interstitial O2 in low-density a-InGaZnO4 (5.53 g/cm³), at the edge of a void, where it stays an S = 1 O2 molecule at net charge 0, neither O attached to a metal, electron chemical potential at the CBM, O2 gas reservoir
functional: hybrid DFT (HSE06)
remark: a learned potential made the glass; not checked against measurements, and a related check on crystals missed; without dispersion; one site in one model; includes a lasting rearrangement of the glass
energy required to form the defect in charge state 0: 0.50 eV
energy required to form the defect in charge state -2: -0.94 eV

Si(111) covered by 1 ML H (one per top Si atom), etch step Cl2(g) → Cl (on a further Si) + Cl (on a further Si), with the surface's Si-Si and Si-Si parted (the first reaction of Cl2 near the Ge-Si back bond of (*Si)GeCl3), 1.15 nm² surface cell
functional: HSE06-D3(BJ)//r2SCAN+rVV10
remark: r2SCAN+rVV10 missed its lab check on barriers; another bond may react more easily; its electronic state is in doubt
forward activation barrier starting from the adsorbed reactant: 0.95 eV
ΔETS (relative to the separated reactants): 0.66 eV
barrier height for the reverse reaction: 1.46 eV
maximum energy climb along the reaction path, from any state to a later one: 0.95 eV